Calculated properties

Compound	Symmetry	Theory	Remark	Energy of mixing from CrPdNi4 and CrPdFe4 in the F-43m structure [meV/atom]
CrPdFe₂Ni₂	Imm2, #44	DFT-HSE06	not the ground state; doubtful: the cell and its end members may not have kept one structure	-145.8